intermetallic YAu$_{2}$ (I4/mmm) by r2SCAN meta-GGA → density of states at the Fermi level 0.35 per eV per atom
intermetallic Ni$_{2}$RuRh (I$\bar{4}$m2) by r2SCAN meta-GGA → density of states at the Fermi level 0.96 per eV per atom
W$_{17}$O$_{47}$ (tungsten oxide) (P2/m) by r2SCAN+U → density of states at the Fermi level 0.063 per eV per atom
ordered Hf$_{0.5}$Ti$_{0.5}$V$_{2}$ (F$\bar{4}$3m) by r2SCAN meta-GGA → density of states at the Fermi level 1.32 per eV per atom
NaPtO3 (R-3) by r2SCAN meta-GGA → density of states at the Fermi level 0.076 per eV per atom
intermetallic Ca$_{2}$Cu$_{3}$AgAl$_{4}$ (P$\bar{4}$m2) by r2SCAN meta-GGA → density of states at the Fermi level 0.48 per eV per atom
Sc$_{2}$VFe$_{5}$B$_{2}$ (scandium vanadium iron boride) (P4/mbm) by r2SCAN meta-GGA → density of states at the Fermi level 0.58 per eV per atom
Ti3NiRhIrGa3 (P-6) by r2SCAN meta-GGA → density of states at the Fermi level 0.19 per eV per atom
intermetallic Sr$_{2}$Au$_{5}$Ga$_{3}$ (Ibam) by r2SCAN meta-GGA → density of states at the Fermi level 0.38 per eV per atom
Y5MgGa4 (P4/mmm) by r2SCAN meta-GGA → density of states at the Fermi level 0.47 per eV per atom
Ba$_{6}$Pt$_{2}$PI$_{3}$ (C2/m) by r2SCAN+rVV10 → density of states at the Fermi level 0.66 per eV per atom
ThCr2Si2-type LaCo$_{2}$P$_{2}$ by r2SCAN meta-GGA → density of states at the Fermi level 0.49 per eV per atom
Y$_{2}$NiS (yttrium nickel sulfide) (Cmcm) by r2SCAN meta-GGA → density of states at the Fermi level 0.65 per eV per atom
intermetallic Mg$_{5}$AgIn$_{2}$Ga$_{2}$ (P4/mbm) by r2SCAN meta-GGA → density of states at the Fermi level 0.33 per eV per atom
La$_{2}$Ni$_{3}$InGe$_{4}$ (lanthanum nickel indium germanide) (P$\bar{4}$m2) by r2SCAN meta-GGA → density of states at the Fermi level 0.42 per eV per atom
Sr$_{4}$AuBi$_{2}$Sb$_{2}$ (strontium gold bismuth antimonide) (C2/m) by r2SCAN+rVV10 → density of states at the Fermi level 0.085 per eV per atom
BaAg2Bi2 (I4/mmm) by r2SCAN+rVV10 → density of states at the Fermi level 0.43 per eV per atom
intermetallic Pd$_{3}$Ag$_{2}$Zn (Cmmm) by r2SCAN meta-GGA → density of states at the Fermi level 0.21 per eV per atom
intermetallic SrGa$_{2}$Al$_{3}$ (C2/m) by r2SCAN meta-GGA → density of states at the Fermi level 0.36 per eV per atom
CaLaPt$_{8}$B$_{2}$ (calcium lanthanum platinum boride) (P6/mmm) by r2SCAN meta-GGA → density of states at the Fermi level 0.34 per eV per atom
CsTl$_{2}$Br$_{4}$ (cesium thallium bromide) (Cmcm) by r2SCAN+rVV10 → density of states at the Fermi level 0.51 per eV per atom
RuPtAl2 (P4/mmm) by r2SCAN meta-GGA → density of states at the Fermi level 0.14 per eV per atom
ordered Hf$_{0.75}$Zr$_{0.25}$Ir$_{3}$ (P4/mmm) by r2SCAN meta-GGA → density of states at the Fermi level 0.67 per eV per atom
intermetallic La$_{3}$Au$_{9}$Sn$_{2}$ (Immm) by r2SCAN meta-GGA → density of states at the Fermi level 0.46 per eV per atom